Simulation summary

With rMS-RPBEl, we obtain for a Pb-for-Si substitution (Pb<sub>Si</sub>) (site 3 of 3) in β′-Mg<sub>9</sub>Si<sub>5</sub> (1 in 10) a substitution energy E<sub>sub</sub> of 0.20 eV.
Calculations on a neutral Rh-site vacancy (v<sub>Rh</sub>) in Rh<sub>3</sub>V [P6<sub>3</sub>/mmc] (24-atom cell, V-rich) with LDA (remark: doubtful: it includes the strain energy of another functional's geometry) yield an energy of formation of 2.51 eV.
Calculations on VSr<sub>3</sub>N<sub>3</sub> [Cmcm] with PBEsol+DMFT yield a max. long-lived d moment (PM state) of 0.059 Bohr magnetons and a largest unscreened (instantaneous) d-shell local moment of 1.529 Bohr magnetons.
Calculations on a neutral Co-site vacancy (V<sub>Co</sub>) (site 2 of 2) in NiPdCo<sub>2</sub> [I-4m2] (32-atom cell, from the pure elements) with r2SCAN yield an energy of formation of 1.67 eV.
With LDA, we obtain for VYGe [P4/nmm] a DOS within ~0.2 eV of E<sub>F</sub> of 1.219 states/eV per atom and a highest spin magnetic moment among all atomic sites of 0.000 Bohr magnetons.
Calculations on an In<sub>2</sub>CuNi<sub>2</sub>(10-10) slab [P-3m1] (10.7 Å film) with LDA (remark: doubtful: it includes the strain energy of another functional's geometry) yield a surface energy of 1.78 J m⁻².
With HISS, we obtain for a neutral vanadium-site vacancy (v<sub>V</sub>) in WV<sub>3</sub>Zr<sub>2</sub> [R-3m] (24-atom cell) a DOS within ~0.4 eV of E<sub>F</sub> of 0.961 states/eV per atom.
With WC, we obtain for an As-for-O substitution (As<sub>O</sub>) in a sheet of GeO (6.25% As) an E<sub>vac</sub> − E<sub>F</sub> of 4.98 eV.